With DFT (r2SCAN), we obtain for cubic Cu1 Ir1 Sc1 Ti1 (space group F-43m) a Bader partial charge averaged over Sc sites of 1.58 e, a Bader partial charge averaged over Ti sites of 1.43 e, a Bader partial charge averaged over Ir sites of -2.30 e and a Bader partial charge averaged over Cu sites of -0.71 e.

With DFT (r2SCAN), we obtain for monoclinic Co3 Sb1 Sn5 (space group P2/m) a Bader partial charge averaged over Co sites of -0.56 e, a Bader partial charge averaged over Sn sites of 0.31 e and a Bader partial charge averaged over Sb sites of 0.11 e.

Calculations on Hf (space group R-3m) with DFT (r2SCAN) yield a Bader partial charge averaged over Hf sites of 0.01 e.

With DFT (r2SCAN), we obtain for Ir2HfSn (space group P63/mmc) a Bader partial charge averaged over Ir sites of -1.31 e, a Bader partial charge averaged over Hf sites of 1.88 e and a Bader partial charge averaged over Sn sites of 0.74 e.

Calculations on orthorhombic Cu1 Pd1 S4 Sn1 (space group Imma) with DFT (r2SCAN) yield a Bader partial charge averaged over Cu sites of 0.60 e, a Bader partial charge averaged over Pd sites of 0.54 e, a Bader partial charge averaged over Sn sites of 1.67 e and a Bader partial charge averaged over S sites of -0.70 e.

With DFT (r2SCAN), we obtain for monoclinic Ge4 In1 Rh1 Y4 (space group C2/m) a Bader partial charge averaged over Y sites of 1.59 e, a Bader partial charge averaged over Rh sites of -1.03 e, a Bader partial charge averaged over In sites of -0.45 e and a Bader partial charge averaged over Ge sites of -1.22 e.

With r²SCAN+U, we obtain for monoclinic B2 Co1 O16 S4 (space group P2₁/c) a Bader partial charge averaged over Co sites of 1.58 e, a Bader partial charge averaged over B sites of 2.46 e, a Bader partial charge averaged over S sites of 4.10 e and a Bader partial charge averaged over O sites of -1.43 e.

Calculations on orthorhombic Cu2 Ga9 Y3 (space group Immm) with DFT (r2SCAN) yield a Bader partial charge averaged over Y sites of 1.58 e, a Bader partial charge averaged over Cu sites of -0.44 e and a Bader partial charge averaged over Ga sites of -0.43 e.